Calculated properties

Pb₄GeTeS₄ (#160)
functional: r2SCAN+rVV10
E_f: -0.52 eV per atom

CrHfB₄ (#65)
functional: r²SCAN
E_f: -0.70 eV per atom

SrCd2ZnSe4 (I-4)
functional: r2SCAN+rVV10
E_f: -1.02 eV per atom

Cu₃Y₃Sb₄ (#220)
functional: r2SCAN0
E_f: -0.94 eV per atom

Ca2CuZn2P3 (P63/mmc)
functional: r2SCAN+rVV10
E_f: -0.91 eV per atom

CdNd₂O₂Se₂ (#137)
functional: r2SCAN+rVV10
E_f: -2.60 eV per atom

Al₄PbO₇ (#15)
functional: r²SCAN
E_f: -2.93 eV per atom

ZnRh₅Sc₂B₂ (#127)
functional: r2SCAN+rVV10
E_f: -0.88 eV per atom

NbInO₃ (#148)
functional: HSE06
E_f: -2.16 eV per atom

cubic BAs (F-43m)
functional: r2SCAN+U+rVV10
E_f: -0.12 eV per atom

In2Ga4O9 (P-3c1)
functional: r2SCAN+rVV10
E_f: -2.03 eV per atom

Mo₂TeSe₃ (#57)
functional: r2SCAN+rVV10
E_f: -0.63 eV per atom

CuPdCa₂ (#11)
functional: r²SCAN
E_f: -0.43 eV per atom

Y4ZnTe3 (Pm-3m)
functional: r2SCAN+rVV10
E_f: -1.22 eV per atom

Fe₂LaSr₂O₇ (#139)
functional: r2SCAN+U
E_f: -2.65 eV per atom

AlNi₄Ge₃ (#146)
functional: r²SCAN
E_f: -0.25 eV per atom

Ni3C (R-3c)
functional: r²SCAN
E_f: 0.08 eV per atom
expt.: Ni3C (hexagonal, R-3c): formation enthalpy 36 kJ/mol, or 0.0933 eV/atom (298 K)

CuP₂ (copper diphosphide) (#14)
functional: r²SCAN
E_f: -0.17 eV per atom
expt.: formation enthalpy -29 kcal/mol, or -0.419 eV/atom (298 K)

B-niobium pentoxide
functional: r2SCANh
E_f: -2.90 eV per atom
expt.: Nb2O5 (phase not stated): formation enthalpy -463.2 kcal/mol (298 K)

CdCuPd₂ (#123)
functional: r²SCAN
E_f: -0.31 eV per atom

Mg3FeO4 (C2/m)
functional: r2SCAN+U
E_f: -2.63 eV per atom

Mo₃Ti₃B₄ (#38)
functional: r²SCAN
E_f: -0.72 eV per atom

Bi₂MgNd (#129), spin-unpolarized
functional: r2SCAN+rVV10
E_f: -0.67 eV per atom

V₄CaO₉ (#85)
functional: r2SCAN+U
E_f: -2.66 eV per atom

GdBiO3 (R-3)
functional: r²SCAN
E_f: -2.45 eV per atom

HAsO₃ (metaarsenic acid) (#14)
functional: HSE06
E_f: -1.11 eV per atom

SnZnMgO₄ (#74)
functional: r2SCAN+rVV10
E_f: -2.19 eV per atom

Ga₂Rh₂Ba (#139), spin-unpolarized
functional: r²SCAN
E_f: -0.71 eV per atom

Ni₂Li₂C (#123)
functional: r²SCAN
E_f: -0.06 eV per atom

thortveitite-type scandium pyrogermanate (#12)
functional: r²SCAN
E_f: -2.76 eV per atom

C₁₀N₂SeF₆ (#4)
functional: r2SCAN+rVV10
E_f: -0.48 eV per atom

Ag₃Pd₆Sb (#11)
functional: r²SCAN
E_f: -0.20 eV per atom